{"formula": "ordered AgCl0.25I0.75", "sg": "P3m1", "case": "+2% axial strain along [11-20] at fixed cross-section", "xc": "LDA", "effective mass of electrons [m_e]": 0.20}
{"formula": "PbSnTi2O6", "sg": "P4/mmm", "xc": "r2SCAN", "remark": "doubtful", "effective mass of electrons [m_e]": 0.71}
{"formula": "ordered WS1.25Se0.75", "sg": "Pm", "case": "+2% (001) biaxial strain", "xc": "r2SCAN+D3(BJ)", "effective mass of electrons [m_e]": 0.43}
{"formula": "LiBiSCl2", "sg": "Cmcm", "xc": "LDA", "effective mass of electrons [m_e]": 0.41}